[r2SCAN with semicore states] amorphous-phase InGaZnO4, Ga atom (bonded to 4 O at 1.81 to 1.87 Å) (the lower in coupling of 2 such), quenched structure 5, no defects (remark: such values missed their lab check; a learned potential made the glass): ⁷¹Ga NMR quadrupolar coupling parameter C_Q = 16.4 MHz